Computed values

Hf6Fe5Ni [Immm, orthorhombic], (001)-oriented surface, 19.8 Å thin film
functional: r²SCAN
work function: 4.29 eV